DFT results

crystal & symmetry & system & method & remark & result \\
\hline
V_Pd on the Pd-terminated (10-11) surface of Fe2P-type Pd2Si & - & bulk-truncated surface, most stable termination & PBEsol + transition-state theory with r²SCAN vibrations & the same calculation in r2SCAN missed its lab check on pure metals' adatoms; the vibrations may not be converged with the k-points; a lower path may exist; the crystal distorts easily, so it may depend on the cell; may be far off, as the crystal is nearly unstable; the path runs obliquely to this direction & log10 of the surface-defect hopping diffusivity in cm²/s at 300 °C, transverse to [010] -17.1; log10(δD_s / cm³ s⁻¹) at 100 °C across [010], stoichiometric crystal -39.1; log10(δD_s / cm³ s⁻¹) at 300 °C across [010], stoichiometric crystal -28.6; log10(δD_s / cm³ s⁻¹) at 400 °C across [010], stoichiometric crystal -25.7 \\
the reaction Ru(Me-amd)2* + H* → Ru(Me-amd)* + HMe-amd* on Ru(10-11) & - & HMe-amd: N,N'-dimethylacetamidine, Me-amd: N,N'-dimethylacetamidinate & rev-vdW-DF2 & the saddle is only one stage's, and another may be higher; DFT didn't follow the whole path & transition-state Ru–N bond length for the bond being broken 3.17 angstrom; d(N–H) at the transition state for the incipient bond 1.06 angstrom; magnitude of the TS imaginary frequency with the slab atoms held fixed 41 cm^-1; Q_ads^TS (Bader, net) -0.49 e; ZPE correction to E_a,fwd 0.07 eV \\
4H-SiC & P63mc & Pd on Si's site, on the 2b site with 4 C neighbours at a mean 1.89 Å & r2SCAN meta-GGA & the spin is unsure & number of unpaired spins in charge state +2 0.0; number of unpaired spins in charge state +1 1; number of unpaired spins in charge state 0 2; number of unpaired spins in charge state -1 3; number of unpaired spins in charge state -2 2; Pd local moment for q = +1 (PAW sphere) 0.29 μB \\
isolated neutral Be–Te diatomic system & - & state: lowest found, energy reference: free atoms & scalar-relativistic MP2 & not checked against measurements & interatomic potential energy U(r) at r = 0.4 Å 850.8 eV; interatomic potential energy U(r) at r = 0.45 Å 634.0 eV; interatomic potential energy U(r) at r = 0.5 Å 481.4 eV; interatomic potential energy U(r) at r = 0.6 Å 282.5 eV; interatomic potential energy U(r) at r = 0.7 Å 169.1 eV; interatomic potential energy U(r) at r = 0.8 Å 104.6 eV \\
gas-phase dissociative ionization e⁻ + Zr(NMe2)(OH) → Zr(NMe2)⁺ (rearranged) + OH + 2 e⁻ & - & - & r²SCAN-D4//ωB97X-D3(BJ) & not checked against measurements; a ground state's spin is unsure & thermochemical onset at 0 K 10.98 eV \\
loss of one Cl atom from adsorbed AlBrCl3 to the surface, forming AlBrCl2* and Cl*, on Al-terminated Al3Ta(110) & - & - & rev-vdW-DF2 & - & transition-state Al–Cl bond length for the bond being broken 2.97 angstrom; magnitude of the TS imaginary frequency with the slab atoms held fixed 42 cm^-1; Q_ads^TS (Bader, net) -1.88 e; ZPE correction to E_a,fwd 0.00 eV \\
[Mg(C2H6O7P2)(H2O)4] dissolved in water & - & octahedral, singlet, ligand bound by 2 phosphoryl O, protonated at alcohol O and phosphoryl O ×2; ligand, in any protonation state: 1-hydroxyethane-1,1-diphosphonate & ωB97M-V/SMD//B3LYP-D4 with no outer waters & - & q_IAO(Mg) 1.65 e; intrinsic atomic orbital charge on the 1-hydroxyethane-1,1-diphosphonate ligand -1.79 e; mean IAO charge of the aqua ligands 0.03 e; max q_IAO(H) 0.432 e \\
amorphous InGaZnO4 & - & Zn atom (bonded to 6 O; 3.81 Å from the defect) at an O vacancy (charge 0; the missing O was bonded to 2 Ga and 1 Zn; nearest metals Ga at 1.1 Å, Zn at 2.1 Å, Ga at 2.8 Å, Ga at 3.0 Å and Ga at 3.2 Å) & HSE06 on r²SCAN geometries & such values missed their lab check; a learned potential made the glass & ⁶⁷Zn NQCC (C_Q) 9.6 MHz \\
surface reaction CCHCHCHCHC_ads → CCHCHCHCC_ads + H_ads on single-crystal Ir(111) & - & - & rev-vdW-DF2 & - & transition-state C–H bond length for the bond being broken 1.41 angstrom; magnitude of the TS imaginary frequency with the slab atoms held fixed 535 cm^-1; Q_ads^TS (Bader, net) -0.60 e; ZPE correction to E_a,fwd -0.16 eV \\
charge-compensated Be-doped tetragonal Hf0.5Zr0.5O2 (P42/nmc) with Be on 9.38% of cation sites and vacancies on 4.69% of O sites & - & zero stress, one Zr15Hf14Be3O61 special quasirandom structure (SQS) & HSE06 on r²SCAN+rVV10 geometries & the same calculation in r2SCAN+rVV10 missed its lab check & energy relative to the polar orthorhombic Pca2_1 phase -69.3 meV per formula unit \\
RuAl(110) (clean surface) & - & Ru atom (bonded to 10 C) of intact adsorbed RuCp2, at a coverage of 1.00/nm² & PBEsol ΔSCF on r²SCAN+rVV10 geometries & its lab check passed, but had no case like this; its calibration, in a metal, may not carry over; at best metastable, as a reacted form is lower; a charge-transfer final state, so the main line may lie higher; less sure for a transition metal in a compound & Ru 3d5/2 binding energy (referenced to the Fermi level, calibrated to one measured line) 280.34 eV \\
wurtzite GaN with Dy on 16.7% of the cation sites & - & stress-free, one quasi-random Ga40Dy8N48 cell, lowest unconstrained path found for polarization reversal in 48 formula units & DFT (PBEsol) & not checked against measurements & transition-state energy for polarization switching, relative to the initial polar state 87.4 meV per formula unit \\